First-principles data

With r2SCAN+rVV10, we obtain for Si5H12 adsorbed on the α-cristobalite SiO2 (101) surface (4.9 single silanols nm⁻²) (molecular adsorption, coverage 0.61 nm⁻²) a smallest interatomic distance between non-bonded adsorbate Si and surface O atoms of 3.36 Å.